| Compound | Symmetry | System | Functional | B0 [GPa] |
|---|---|---|---|---|
| strontium nickel germanide (SrNi₂Ge₂) | I4/mmm | non-spin-polarized | r2SCAN meta-GGA | 72 |